First-principles data

crystal & theory & remark & log10 of the reverse reaction rate per site in s⁻¹ at unit coverages and 300 °C \\
\hline
I-transfer step from adsorbed MoOI2 to the Mo(321) surface, MoOI2* → MoOI* + I* & harmonic transition-state theory on optB88-vdW//rev-vdW-DF2 & the same calculation in rev-vdW-DF2 missed its lab check on barriers & 9.1 \\
the reaction SiHBr* → SiH* + Br* on Si-terminated hexagonal MoSi2(10-11) & harmonic transition-state theory on optB88-vdW//rev-vdW-DF2 & the same calculation in rev-vdW-DF2 missed its lab check on barriers; the surface itself rearranges & 5.5 \\
cyclo[CH(SiI)CHCHCHCH](ads) → Cp(ads) + SiI(ads) on the Si-terminated (111) surface of C54-TiSi2 & harmonic transition-state theory on optB88-vdW//rev-vdW-DF2 & the same calculation in rev-vdW-DF2 missed its lab check on barriers; the surface itself rearranges & 6.6 \\
reaction of adsorbed Al(CH3)3 with adsorbed RuOF4 to form adsorbed Al(CH3)3F and RuOF3 on Ru(0001) & harmonic transition-state theory on RPBE//rev-vdW-DF2 & a bond is so stretched that an adsorbate may be little more than its pieces; a pose with a barely broken bond is lower; only an estimate, as no saddle converged & -5.1 \\